Simulation summary

Within r²SCAN + a Boltzmann size-effect model, Ta₃B₄ in No. 71 (single-crystalline, specularity parameter p = 0, average over crystal orientations) (remark: not checked against measurements; its bulk resistivity comes from a calculation that missed its lab check) is found to have a square-wire resistivity at 295 K and 5 nm linewidth of 30.7 μΩ·cm, a square-wire resistivity at 295 K and 10 nm linewidth of 20.1 μΩ·cm, a square-wire resistivity at 295 K and 20 nm linewidth of 14.7 μΩ·cm and a square-wire resistivity at 295 K and 50 nm linewidth of 11.5 μΩ·cm. Pt on Al's site in wurtzite AlN in P63mc (net spin 1 μB at charge -2 and 0 μB at charge -3) was studied in HISS (remark: such barriers missed their lab check, and real ones can be far lower), where its classical barrier to electron trapping by the defect in charge state -2, from configuration-coordinate curves equals 0.26 eV and its Eb (Marcus), electron capture, q = -2 equals 0.09 eV. A free-standing 0.77 nm diameter [001] nanowire of diplatinum silicide in No. 139 (18 atoms per unit cell, composition Pt₁₂Si₆, T = 300 K, transport along the wire axis) was studied in PBEsol on rescaled r²SCAN geometries (remark: not checked against measurements; run without spin, though it may be magnetic), where its ballistic conductance Gb equals 3.46 G₀, its Sharvin conductance per unit cross section GSh/A equals 0.579 ×10¹⁵ S/m², its (G_bal/A)/(G_bal/A)_bulk equals 0.576 and its ratio of electrical conductivity to that of the bulk for a common constant relaxation time equals 0.122. A substitutional W impurity at the Sn site in rutile tin dioxide (charge +1, spin 1/2, about D2h symmetry, nucleus: W with 6 O at 1.95 to 1.99 Å, part of the defect and with the most spin) was studied in PBEsol on HSE06 geometries (remark: sensitive to the k-mesh), where its spin density integrated over the atom's Voronoi cell equals 0.673 electrons. Within r2SCAN, an In atom (neighbours O at 2.04, 2.08, 2.14, 2.20 and 2.27 Å; nearest metal Zn at 3.19 Å; 5.29 Å from the defect) at an O vacancy (charge +1; the missing O was bonded to 2 In and 2 Zn; nearest metals Zn at 2.1 Å, In at 2.1 Å, Zn at 2.2 Å, In at 2.3 Å and Ga at 3.7 Å) in amorphous multicomponent oxide with In, Ga and Zn cations in a mole ratio of 5:1:6 (remark: not checked against measurements; a learned potential made the glass; the structure isn't a minimum in HSE06; it may ionize in a larger cell; this method's Ga and In couplings were 30 to 70% too small in two measured radicals; the isotropic part lacks core polarization; this form is never the stable one in HSE06) is found to have an isotropic hyperfine interaction with the indium-115 nucleus of 99.0 MHz, a weakest principal hyperfine coupling to the indium-115 nucleus of 97.0 MHz, a ¹¹⁵In hyperfine interaction along the principal axis of second-strongest coupling of 98.0 MHz and a ¹¹⁵In hyperfine coupling tensor principal component (largest in magnitude) of 102 MHz. Within HSE06, a substitutional Na impurity at the Al site in InAl₃P₄ in No. 215 (ordered phase of the alloy) is found to have a lowest thermodynamically stable charge state of -2 e. Within r2SCAN, Ga on Ru's site in amorphous Ru70Ta30 (mean over sites) (remark: a learned potential made the glass) is found to have an electrons lost by Ga according to Bader charge analysis of 0.10 e, an atomic volume of Ga from Bader analysis of 12.4 Å^3, a μ(Ga) of 0 μB and a NN distance around Ga of 2.50 Å. the aqueous cleavage of the Mo-O bond of MoO2(OH)-OMoO2OH (a cluster model of MoO3) by oxalic acid (3 further explicit waters, etchant at 1 mol/L, a path on which the metal first binds the new group) was studied in r²SCAN-D4/SMD//B3LYP-D4 (remark: this method missed its lab check; the change with temperature is unreliable; rough, as its top isn't a saddle; the metal has fewer neighbors than in many solids, so may react far more easily than its film; the metal may hold too few waters; ωB97M-V's barriers on metals are below measured ones; forms with a further bridge, which can be much lower, were left out), where its log10 of the Eyring rate constant per bond (s⁻¹) at 80 °C and 1 M etchant equals 7.6. Within r²SCAN on HSE06 geometries, a substitutional Ca impurity at the Ga site next to a substitutional B impurity at the Ga site in alpha-gallium nitride (charge 0, spin 1/2, about Cs symmetry, nucleus: Ga with 4 N at 1.95 Å, 3.46 Å from the atom with the most spin) is found to have a nuclear quadrupole coupling constant (NQCC) of gallium-69 of 1.34 MHz and a spin density integrated over the atom's Voronoi cell of -0.002 electrons. The band of the C-C stretch of CH bonded to two C and Hf (mixed with the bend of CH bonded to two C and Hf; the 2nd highest in wavenumber of 3 such; 5 modes per cell) at the reacting site after the step Si-H* + Hf(MeCp)2Me(OMe) → Si-Hf(MeCp)2(OMe)* + CH4 on H-terminated Si(100)-(2×1) (one H per dimer atom) (cell area 1.2 nm²) was studied in PBEsol (remark: not checked against measurements; the product may have lower forms; rough, from few k-points), where its in-plane IR intensity per cell (x + y) equals 21 km/mol. Within optB88-vdW//rev-vdW-DF2, Ir(MeCp)(chd) adsorbed on Ir(211) precovered with 5.5 H per nm² (1.82 nm² cell, chd: 1,3-cyclohexadiene) (remark: the same calculation in rev-vdW-DF2 missed its lab check on clean surfaces; an adsorbate's ring lies on the surface, and has nearly left its metal) is found to have a binding energy to the surface (negative if bound) of -3.42 eV. the oxygen vacancy (V_O) close to the interface of SnO(001) with amorphous Al₂O₃ (site in the amorphous Al₂O₃ film, 4.9 Å off interface 2, CN = 3 (Al)) was studied in HSE06+D3(BJ) (remark: one site in one model; this method missed its lab check), where its 27Al isotropic hyperfine interaction at the main spin-bearing atom, charge state +1 equals 604.2 MHz.